Formula & System & Method & Remark & Result \\
\hline
a-HfO$_{2}$ (6.7 OH/nm²) & reaction C6H6O3P* + H* → C6H6 + HO3P* at a full inhibitor layer of phenylphosphonic acid (bound by PhPO3H2 + OH* → PC6H5O3* + H* + H2O; 3.3 per nm²), 1.19 nm² cell & ωB97M-V//r2SCAN+rVV10 & r2SCAN+rVV10 missed its lab check on layers' densities and losses; one patch of a glass that a learned potential made; other bonds change too & reaction energy to the adsorbed products 2.15 eV; reaction energy after desorption of the gaseous product 2.84 eV; E$_{des}$ of the gaseous product 0.69 eV \\
methylated amorphous SiO2 (a model of SiOCH), with 2.8 Si-CH3 and 1.4 OH per nm², carrying the product of O-H* + Mo(cht)(CO)3 → O-Mo(CO)3(cht·H)* & reaction Mo(CO)3(cht·H)* + H2 → Mo(CO)2(cht·H)(H2)* + CO, 1.45 nm² cell & ωB97M-V//r2SCAN+rVV10 & not checked against measurements; one patch of a glass that a learned potential made; the precursor's own reaction is doubtful; the slab may have a lower form & final-state energy with products adsorbed, relative to reactants at infinite separation 0.49 eV; E(separated products) − E(separated reactants) 0.72 eV; E$_{des}$ of the gaseous product 0.23 eV \\
TiN(100) (clean surface) & reaction Ru(EtCp)2 → C14H17Ru* + H* (by C-H scission, on the surface's metal atoms; Ru(EtCp)2 = bis(ethylcyclopentadienyl)ruthenium) at a full inhibitor layer of benzaldehyde (bound by benzaldehyde → benzaldehyde*; 2.2 per nm²), 1.78 nm² cell & r2SCAN+rVV10 & not checked against measurements; other bonds change too & final-state energy with products adsorbed, relative to reactants at infinite separation 0.78 eV \\